HSE06 on r2SCAN geometries gives an O atom (bonded to 3 In and 1 Zn at 2.03 to 2.20 Å) in a-InGaZnO4 (cooling rate 3 K/ps) (defect-free, quenched sample 2) (remark: such values missed their lab check; a learned potential made the glass) a NQCC C_Q for ¹⁷O of -2.49 MHz.
HSE06 on r2SCAN geometries gives an O atom (bonded to 2 In and 1 Zn; 3.01 Å from the defect) at interstitial H (charge +1; as a hydroxyl; nearest metals Zn at 2.5 Å, Zn at 2.7 Å, Zn at 2.8 Å, In at 2.9 Å and Ga at 3.6 Å) in non-crystalline In–Ga–Zn oxide with [In]:[Ga]:[Zn] = 4:2:3 (remark: such values missed their lab check; a learned potential made the glass) a NQCC C_Q for ¹⁷O of 6.31 MHz.
HSE06 on r2SCAN geometries predicts that an O atom (bonded to 2 Ga and 2 Zn; 2.42 Å from the defect) at interstitial H (charge +1; as a hydroxyl; nearest metals Ga at 2.4 Å, In at 2.4 Å, Zn at 2.5 Å, Ga at 2.6 Å and Ga at 2.9 Å) in amorphous In-Ga-Zn oxide (In:Ga:Zn = 2:3:1) (remark: such values missed their lab check; a learned potential made the glass) has a NQCC C_Q for ¹⁷O of -2.83 MHz.
r2SCAN gives an O atom (bonded to 2 Ga and 1 Zn at 1.82 to 1.94 Å) in a-GaZnO (Ga:Zn = 1:2) (defect-free, quenched sample 2) (remark: such values missed their lab check; a learned potential made the glass) a NQCC C_Q for ¹⁷O of 4.56 MHz and an asymmetry parameter of the nuclear quadrupole interaction of 0.66.
LAK on r2SCAN geometries gives an O atom (bonded to 1 In, 1 Ga and 2 Zn; 2.86 Å from the defect) at interstitial H (charge -1; as H on metal; nearest metals In at 1.8 Å, Ga at 2.7 Å, Ga at 2.7 Å, Zn at 2.8 Å and Zn at 2.9 Å) in non-crystalline In–Ga–Zn oxide with [In]:[Ga]:[Zn] = 1:3:2 (remark: such values missed their lab check; a learned potential made the glass; usually not the lowest form at this charge; the sign means little, as η is near 1) a NQCC C_Q for ¹⁷O of 3.24 MHz.
LAK on r2SCAN geometries gives an O atom (bonded to 1 In, 2 Ga and 1 Zn; 3.41 Å from the defect) at an O vacancy (charge 0; the missing O was bonded to 2 In and 1 Ga; nearest metals In at 2.0 Å, In at 2.4 Å, Ga at 2.6 Å, Zn at 3.1 Å and In at 3.8 Å) in amorphous In-Ga-Zn oxide (In:Ga:Zn = 1:1:2) (remark: such values missed their lab check; a learned potential made the glass) a NQCC C_Q for ¹⁷O of 2.32 MHz.
LAK on r2SCAN geometries gives an O atom (of a hydroxyl; neighbours Ga at 1.85 Å (which has 4 O), Zn at 1.95 Å (4 O); H at 1.008 Å; 1.01 Å from the defect) at interstitial H (charge -1; as a hydroxyl; nearest metals Zn at 2.4 Å, Ga at 2.5 Å, Zn at 2.6 Å, Ga at 2.7 Å and Zn at 2.7 Å) in amorphous In-Ga-Zn oxide (In:Ga:Zn = 1:2:1) (remark: such values missed their lab check; a learned potential made the glass; it may ionize in a larger cell; metals trap two of the electrons, and in HSE06 such forms are almost never as stable as charge +1) a NQCC C_Q for ¹⁷O of 5.22 MHz and an asymmetry parameter of the nuclear quadrupole interaction of 0.67.
LAK on r2SCAN geometries predicts that an O atom (bonded to 3 Ga; 3.56 Å from the defect) at interstitial H (charge +1; as a hydroxyl; nearest metals Ga at 2.3 Å, Ga at 2.3 Å, Ga at 2.8 Å, Ga at 2.8 Å and Ga at 3.2 Å) in amorphous form of Ga2O3 (remark: such values missed their lab check; a learned potential made the glass) has a NQCC C_Q for ¹⁷O of 4.79 MHz.
LAK on r2SCAN geometries gives an O atom (bonded to 2 In, 1 Ga and 1 Zn; 3.27 Å from the defect) at an O vacancy holding two H (charge +2; as one H on metal and a hydroxyl; the missing O was bonded to 1 In, 1 Ga and 1 Zn; nearest metals Ga at 1.8 Å, Zn at 2.1 Å, In at 2.1 Å, Ga at 3.0 Å and Zn at 3.6 Å) in amorphous In-Ga-Zn oxide (In:Ga:Zn = 2:1:1) (remark: such values missed their lab check; a learned potential made the glass; includes a lasting rearrangement of the glass) a NQCC C_Q for ¹⁷O of 2.82 MHz.
r2SCAN predicts that an O atom (bonded to 1 In and 3 Zn; 3.93 Å from the defect) at an O vacancy holding one H (charge -1; as H on metal; the missing O was bonded to 2 In and 1 Zn; nearest metals In at 1.6 Å, In at 2.1 Å, In at 2.2 Å, Zn at 2.6 Å and Zn at 3.1 Å) in non-crystalline In–Ga–Zn oxide with [In]:[Ga]:[Zn] = 3:1:1 (remark: such values missed their lab check; a learned potential made the glass; it may ionize in a larger cell; metals trap two of the electrons, and in HSE06 such forms are almost never as stable as charge +1; the sign means little, as η is near 1) has a NQCC C_Q for ¹⁷O of 2.41 MHz and an asymmetry parameter of the nuclear quadrupole interaction of 0.97.
LAK on r2SCAN geometries predicts that an O atom (bonded to 3 In and 1 Zn; 2.69 Å from the defect) at interstitial H (charge +1; as a hydroxyl; nearest metals In at 2.5 Å, In at 2.7 Å, In at 2.7 Å, Zn at 2.8 Å and Zn at 2.9 Å) in a-InZnO (In:Zn = 1:1) (remark: such values missed their lab check; a learned potential made the glass; includes a lasting rearrangement of the glass) has a NQCC C_Q for ¹⁷O of 2.00 MHz.
r2SCAN predicts that an O atom (bonded to 2 In and 2 Zn; 3.13 Å from the defect) at interstitial H (charge -1; as H on metal; nearest metals Zn at 1.8 Å, Zn at 1.9 Å, In at 2.1 Å, Zn at 2.9 Å and Zn at 3.0 Å) in a-InZnO (In:Zn = 1:3) (remark: such values missed their lab check; a learned potential made the glass; usually not the lowest form at this charge) has a NQCC C_Q for ¹⁷O of -1.55 MHz and an asymmetry parameter of the nuclear quadrupole interaction of 0.71.